Calculated properties

formula; system; method; remark; minimum segregation energy over all sites, relative to the most stable bulk Cu site (negative if bound) [eV]
Mn in fcc Cu (at the Σ3 (112)[1-10] STGB); with 1.6 solute atoms per square nanometre; RPBE; the same calculation in r2SCAN missed its lab check; -0.09